crystal & space group & functional & remark & magnetic moment [μB per atom] \\
\hline
BaNb2O6 & Cm & r2SCAN meta-GGA & - & 0.00 \\
2H-CuInO2 & P63/mmc & r²SCAN+U & - & 0.00 \\
CrFe3Si4 & Im-3m, #229 & r2SCAN meta-GGA & - & 0.17 \\
Ca2CdBi2 & Pnma, #62 & r²SCAN+rVV10 & - & 0.00 \\
Er2O2S & P-3m1 & r2SCAN meta-GGA & 4f moments left out & 0.00 \\
ordered SnSe0.75S0.25 & Pm, #6 & r²SCAN+rVV10 & - & 0.00 \\
ordered Sr2AlTa0.375Nb0.625O6 & P4/mmm, #123 & HSE06 hybrid DFT & - & 0.00 \\
B3ON2H & Cm, #8 & r²SCAN+rVV10 & - & 0.00 \\
Sr2LaO3 & C2/m & r²SCAN+rVV10 & - & 0.00 \\
LiAlAs2 & Pca2_1, #29 & r²SCANh & - & 0.00 \\
LiCa2Ga2N2H & I4/mmm, #139 & r2SCAN meta-GGA & - & 0.00 \\
Na3SnBi2 & Fmm2, #42 & r²SCAN+rVV10 & - & 0.00 \\